First-principles data

Al (space group Fm-3m), O-P pair (interstitial O and P on Al's site), 108-site supercell, 2.70 Å apart, sharing no host neighbours, O beside 3 Al by r²SCAN (remark: not checked against measurements) => binding energy (positive if they attract) -0.267 eV
the gas-phase reaction SiCl(CH3)3 + cyclo[OSiH2OSiH2OSiH2] → Si(CH3)3(OSiH2OSiH2OSiH2Cl), second reactant: a molecular model of a siloxane ring of three Si; surface modeled: silica by PW6B95-D3(BJ)//ωB97X-D3(BJ) (remark: not checked against measurements; part of the path wasn't followed, so the barrier may be higher) => activation enthalpy at 298 K (from separated reactants, singlet path) 134.8 kJ/mol
a-InGaZnO (In:Ga:Zn = 5:1:3), In atom (bonded to 4 O; to 5 O without the defect; 2.19 Å from the defect) at an O vacancy (charge 0; the missing O was bonded to 4 In; nearest metals In at 1.8 Å, In at 2.2 Å, In at 2.3 Å, In at 2.5 Å and In at 3.7 Å) by r²SCAN (remark: such values missed their lab check, which had only other elements; a learned potential made the glass) => quadrupole coupling C_Q of ¹¹⁵In 269 MHz, field-gradient asymmetry η 0.58
α-Ge, substitutional N atom, net spin 1 μB at charge 0 and 0 μB at charge -1, in a metastable form at charge 0 by r²SCAN (remark: other motions may carry the capture; from an extrapolated curve; such barriers missed their lab check, and real ones can be far lower) => Marcus capture barrier (electron capture at charge 0) 0.00 eV
bare Si(100), with buckled dimers (p(2×2)), Ti atom (bonded to 4 N, and to 2 Si of the surface) of intact adsorbed Ti(NMe2)4, coverage 0.85 per nm² by r2SCAN on r2SCAN+rVV10 geometries (remark: partly dissociated, with a bond stretched by over 18%) => Bader charge of Ti (ground state) 1.93 e
N interstitial at a (131) twin boundary in C54-phase TiSi2, 1.37 solute atoms per nm², with a the shortest axis and c the longest by r2SCAN + Landauer transport (remark: this method missed its lab check on pure metals' clean boundaries; may not be converged) => specific resistance added to the clean boundary's -0.1 fΩ m², specific resistance 1.84 fΩ m², mean electron reflection probability 53.5 %, Landauer conductance per area 0.2900 ×10¹⁵ S/m²
(CH3)2NNH2* → CH3N(CH2)NH2* + H* on EtCp-precovered Ru(0001) (1.9 EtCp/nm²), 1.59 nm² cell by harmonic transition-state theory on optB88-vdW//rev-vdW-DF2 (remark: the same calculation in rev-vdW-DF2 missed its lab check on clean surfaces' barriers; may be too fast, as any rise to the separated fragments isn't counted) => log10 of the forward rate constant in s⁻¹ (200 °C) 5.0, log10 of the forward rate constant in s⁻¹ (300 °C) 6.3, log10 of the forward rate constant in s⁻¹ (400 °C) 7.2
bixbyite In2O3 (space group Ia-3), Au on In's site, S6-symmetric In site, charge +2, no free-carrier scattering, 1e20 defects/cm³ by HSE06 (partly with r2SCAN force constants) + T-matrix and Boltzmann transport (remark: the same calculation in r2SCAN missed its lab check on dopants that give free carriers) => lattice thermal conductivity at 300 K (with only the defect's mass change) 11.8 W/(m K)
a free-standing (001) film of 3 cation layers cut from polar orthorhombic (Pca21) Hf0.5Zr0.5O2, polar axis c, Hf and Zr in alternate planes, with 1 × (OH⁻ added on the positive face and H⁺ added on the negative face) per 26 Å² cell by one-shot HSE06 on r2SCAN+rVV10 orbitals and geometries (remark: not checked against measurements; sensitive to the arrangement of H; the k-mesh can miss a band edge) => ionisation energy (polarization's positive face) 6.99 eV, ionisation energy (polarization's negative face) 7.27 eV, electron affinity (polarization's positive face) 2.12 eV, electron affinity (polarization's negative face) 2.41 eV, theoretical band gap (counting any surface states) 4.9 eV
clean α-Al2O3(0001) slab, S atom (in SH; bonded to H, and to Al of the surface) of reacted H2S (split into SH (on Al) and H (on O)), coverage 0.73 per nm² by HSE06 ΔSCF on r2SCAN+rVV10 geometries (remark: its lab check passed, but had no case like this; other products may be lower) => core-level S 2p3/2 binding energy (from the vacuum level of the adsorbate-free surface, calibrated to one measured line) 166.94 eV
the gas-phase dissociation WOBr2 → WOBr + Br by r2SCAN-D4//ωB97X-D3(BJ) (remark: not checked against measurements; a ground state's spin is unsure) => bond dissociation energy at 0 K 4.13 eV
aqueous Si-N bond scission in Si(NH2)3-NHSiH3 (a cluster representing silicon nitride) by HF in the presence of H3O⁺, 3 further explicit waters, etchant at 1 mol/L, its parts already together, associative path by ωB97M-V/C-PCM//B3LYP-D4 (remark: this method missed its lab check) => Gibbs energy of the reactant complex relative to the separated reactants (25 °C) -40.5 kJ/mol, Gibbs energy of the first transition state relative to the separated reactants (Si-F forms, 25 °C) -28.6 kJ/mol, Gibbs energy of the first intermediate relative to the separated reactants (adduct, 25 °C) -117.8 kJ/mol, Gibbs energy of the second transition state relative to the separated reactants (Si-O forms, 25 °C) -85.1 kJ/mol, Gibbs energy of the second intermediate relative to the separated reactants (adduct, 25 °C) -94.2 kJ/mol, Gibbs energy of the third transition state relative to the separated reactants (2 H transfers, 25 °C) -92.1 kJ/mol
the aqueous half-reaction [Sn(HPO4)(OH)4(H2O)]²⁻ + 2 H⁺ + 2 e⁻ ⇌ [Sn(HPO4)(OH)2]²⁻ + 3 H2O, ligand, in any protonation state: phosphate by DLPNO-CCSD(T)/CBS//B3LYP-D4 plus ωB97M-V/SMD solvation with no outer waters (remark: the same calculation in ωB97M-V/SMD missed its lab check; the method's mean absolute error on like measurements is 0.29 V) => standard reduction potential vs SHE 0.16 V
Langmuir–Hinshelwood step HI* + O* → OH* + I* on Si-terminated NbSi2(10-12) by harmonic transition-state theory on optB88-vdW//rev-vdW-DF2 (remark: the same calculation in rev-vdW-DF2 missed its lab check on barriers; the surface itself rearranges) => log10 of the forward rate constant in s⁻¹ (200 °C, per site at unit coverages) 12.1, log10 of the forward rate constant in s⁻¹ (300 °C, per site at unit coverages) 12.1, log10 of the forward rate constant in s⁻¹ (400 °C, per site at unit coverages) 12.2, log10 of the backward rate constant in s⁻¹ (300 °C, per site at unit coverages) 5.0
ZnF2(110), reaction Zn* + pyridine(g) → Zn(py)* (py = pyridine) at a top Zn atom (originally bonded to 5 F), 1.65 nm² cell by RPBE//r2SCAN+rVV10 (remark: not checked against measurements) => reaction energy of the ligand's uptake -0.73 eV
HCOOH* dissociation into HCO* and OH* on Cl-precovered Mo(110) (5.3 Cl/nm²), 1.12 nm² cell by RPBE//rev-vdW-DF2 (remark: the layer rearranges into a higher form than its reference, and a lower one may exist; any barrier to entering the layer is left out) => energy of the transition state relative to the gas-phase reactant 0.39 eV
LaPd (space group Cmcm) by r²SCAN (remark: not checked against measurements) => product ρλ of resistivity and mean free path (constant mean free path, along a) 13.0 ×10⁻¹⁶ Ω m², product ρλ of resistivity and mean free path (constant mean free path, along b) 16.6 ×10⁻¹⁶ Ω m², product ρλ of resistivity and mean free path (constant mean free path, along c) 9.26 ×10⁻¹⁶ Ω m², product ρλ of resistivity and mean free path (constant mean free path, averaged over directions) 12.2 ×10⁻¹⁶ Ω m²
an O vacancy near the interface of SiO2 on the polar faces of GaN, 5.9 Å into the amorphous SiO2 from interface 2, the N face, (000-1), of GaN against SiO2, at a site bonded to 2 Si by HISS (remark: one site in one model; shallow levels aren't counted; includes a wider rearrangement of the stack) => stable charge with the Fermi level at the VBM of GaN 2 e, stable charge with the Fermi level at the CBM of GaN 0.00 e
CHNH* on the N-terminated ε-TaN(10-11) surface by rev-vdW-DF2 (remark: this method missed its lab check) => formation energy (against CH4(g), NH3(g) and H2(g)) -0.59 eV
nitrogen incorporated in place of oxygen in a low-density amorphous InGaZnO4 network (mass density 4.75 g/cm³), at an O site originally bonded to Ga at 1.82 Å, In at 2.15 Å, In at 2.16 Å, Fermi level at the conduction band minimum, against ½N2 and ½O2 by HSE (remark: a learned potential made the glass; not checked against measurements, and a related check on crystals missed; a single hole may be bound too weakly; one site in one model) => formation energy (charge 0) 4.57 eV
gaseous BH2(NMe2), name: (dimethylamino)borane by PBE0-D3(BJ)//ωB97X-D3(BJ) (remark: not checked against measurements) => adiabatic ionization energy 9.03 eV
AlN(0001), with three F for every four top Al atoms, surface N atom (bonded to 4 Al; 2.2 Å below the surface's top heavy atom; one of 7 alike) by r2SCAN+rVV10 (remark: the slab has an unscreened polarization field) => shortest bond length N-Al 1.91 Å, longest bond length N-Al 1.95 Å
the aqueous cleavage of the Si-Si bond of SiH-Si across the dimer of a nine-atom cage cut from Si(100) and capped with H (a cluster model of silicon) by HF, 3 further explicit waters, etchant at 1 mol/L, direct path with no adduct by ωB97M-V/SMD//B3LYP-D4 (remark: this method missed its lab check; in ωB97M-V/SMD it lies below a neighboring minimum, so is no barrier from that side) => Gibbs energy of the second transition state relative to the separated reactants (H transfer, 25 °C) 84.9 kJ/mol
gas-phase reaction Sn(OEt)2 → Sn(OEt) + OEt by PBE0-D3(BJ) => Sn-O distance to the leaving ligand in the reactant 1.987 Å, total Wiberg-Mayer bond order to the leaving ligand 0.81, relaxed force constant of the bond that breaks 282 N/m, Bader charge on the leaving ligand in the reactant -0.66 e, electronic dissociation energy to unrelaxed fragments 352 kJ/mol